Computed values

r²SCAN run on L12 Pd₃V, point defect Pb_V, 1 in 8 (remark: not the ground state) finished: density of states within about 0.4 eV of the Fermi energy = 0.926 states/eV per atom, spin polarization around the Fermi energy = 60.35 %, net μ_spin per cell = 10.75 μ_B, maximum local spin moment = 1.886 μ_B
LDA run on TiNb₂V₂B₆ (titanium niobium vanadium boride) [Cmmm], point defect Ta_Nb, 1 in 8 finished: density of states within about 0.4 eV of the Fermi energy = 0.267 states/eV per atom
vdW-DF3-opt2 run on MgYPdAu, (110) film, about 12 Å thick, with Ag for the outermost Au finished: electron work function = 3.63 eV
r²SCAN+D4 run on Cd₃ZnO₄ (cadmium zinc oxide) [Cmmm], point defect V_Cd× (site 2 of 2), 32-atom cell, from the pure elements finished: formation energy E_f = 4.49 eV
GGA-PBEsol run on BaAu₃Si (barium gold silicide) [P2₁/m] finished: density of states within about 0.4 eV of the Fermi energy = 0.372 states/eV per atom
r²SCAN+SOC run on Sr2AuIn3 [Cm], (010) surface, 4.9 Å film (remark: doubtful: it includes the strain energy of another functional's geometry) finished: surface energy σ = 0.75 J m⁻²
GGA-PBEsol run on intermetallic Hf₂RuZn [P4/mmm], (1 1 0) facet, 9.1 Å film finished: electron work function = 4.27 eV
r²SCAN run on MgCoAs (magnesium cobalt arsenide) [Pnma], (0 1 0) facet, 5.9 Å film finished: electron work function = 4.25 eV
GGA-PBEsol run on zircon VGdO₄, point defect Si_O, 12.5% Si finished: net μ_spin per cell = 16 μ_B, maximum local spin moment = 6.863 μ_B
r²SCAN+D3(BJ)-ATM run on monoclinic ZrO2 [P21/c], Sb substituting for Zr, 1 in 16 finished: substitution energy = 8.06 eV
HSE06 run on intermetallic Sc₂Zr₃Ni₂ [C2/m], (1 1 0) facet, 9.3 Å film (remark: doubtful: it includes the strain energy of another functional's geometry) finished: surface energy σ = 1.70 J m⁻²
GGA-PBEsol run on Ba₃CaO₄ (barium calcium oxide) [Pm3̄m] (remark: doubtful: the cell and its end members may not have kept one structure) finished: ΔE_mix vs. Fm3̄m BaO and Fm3̄m CaO = 121.0 meV/atom
HSE06 run on Ga₂In₂P₃As [P3m1] finished: calculated maximum bandgap in the neighbourhood of the Fermi energy = 0.968 eV, calculated occupied-unoccupied gap = 0.968 eV
HSE06 run on In₅S₇ (indium sulfide) [C2/m], (1 1 0) facet, 10.8 Å film finished: calculated energy band gap = 0.00 eV
HSE06 run on Zr10ZnCdPb6 [P-31m] finished: calculated energy band gap = 0.00 eV
GGA-PBEsol run on B-Ta₂O₅ [C2/c], (0 0 1) facet, 8.0 Å film finished: surface energy σ = 1.63 J m⁻²
HSE06 run on TaWMo14 [P4/mmm], neutral Ta-on-Mo antisite (site 2 of 5), 32-atom cell, from the pure elements (remark: doubtful: it includes the strain energy of another functional's geometry) finished: formation energy E_f = -0.68 eV
HSE12+SOC run on W₃Te₄ (tungsten telluride) [R3̄], (0001) facet, 7.8 Å film (remark: doubtful: it includes the strain energy of another functional's geometry) finished: surface energy σ = 0.73 J m⁻²
r²SCAN run on Ba₆Ni₅O₁₅ (barium nickel oxide) [R32], point defect Al_Ni (site 3 of 3), 1 in 5 finished: a = 9.981 Å, unit cell dimension c = 12.66 Å, average nearest-neighbor distance at the 6-coordinate dopant site = 1.899 Å, change in cell volume per atom = 0.385 %
r²SCAN+SOC run on intermetallic Ag₂Al [P2₁/m], (0 1 0) facet, 7.5 Å film finished: calculated energy band gap = 0.00 eV
PBEsol+D3(BJ) run on SeO₂ [Pmc2₁], point defect Sb_Se (site 2 of 2), 1 in 8 finished: net μ_spin per cell = 1 μ_B, maximum local spin moment = 0.187 μ_B
GGA-PBEsol run on AlGa₆P₄As₃ [Imm2], point defect V_Ga× (site 5 of 6), 28-atom cell finished: mean outward NN displacement Δr around the defect = -0.212 Å, largest displacement magnitude among host-lattice atoms = 0.281 Å
GGA-PBEsol run on intermetallic YFe₄Sn₆ [I4̄2m], (0 0 1) facet, 14.1 Å film (remark: doubtful) finished: net magnetization = 0.28 μB per atom
HSE06 run on AgAuSn [F-43m], neutral Sn vacancy, 24-atom cell finished: density of states within about 0.4 eV of the Fermi energy = 0.366 states/eV per atom